CdAl3Sb3Te (Pmm2); r2SCAN; atomic volume 31 Å³ per atom
Li8Hf3TiN8 (P3m1), neutral V(N) defect, under nitrogen-rich conditions; r2SCAN; E_f 4.0 eV
Ba4As2Te (I-42d); r2SCANh; theoretical band-gap energy 1.9 eV
Hf6Zr2Si7S3 (Cmcm); r2SCAN; B0 137 GPa